DFT results

[r²SCAN] a Si dangling bond (backed by three Si) near the interface of HfSiO4 on Si(001), 0.5 Å into the Si from interface 2, the lower (001) face of Si against HfSiO4, total charge 0, reaction: Si• + HCl → Si-Cl + H (remark: one path at one site in one model; a route with other bond changes is lower; the released atom ends up bonded, not free; not checked against measurements): energy of the transition state relative to the neutral dangling bond alone and HCl in the gas = 0.74 eV
[HISS] a Ga dangling bond (backed by three N) near the interface of SiO2 on the polar faces of GaN, 0.7 Å into the GaN from interface 1, the Ga face, (0001), of GaN against SiO2, total charge 0, reaction: Ga• + HCl → Ga-Cl + H (remark: one path at one site in one model; the released atom ends up bonded, not free; an end point may not be fully relaxed; more than one step, with one saddle converged; not checked against measurements): energy of the transition state relative to the neutral dangling bond alone and HCl in the gas = 1.61 eV
[RPBE] Ge dangling bond with two Ge and one Si back-bond near the SiO2/Si0.25Ge0.75(001) interface, the Si0.25Ge0.75 relaxed, 0.5 Å into the Si0.25Ge0.75 from interface 2, total charge 0, reaction: Ge• + HCl → Ge-Cl + H (remark: one path at one site in one model; a route with other bond changes is lower; not checked against measurements): energy of the transition state relative to the neutral dangling bond alone and HCl in the gas = 1.80 eV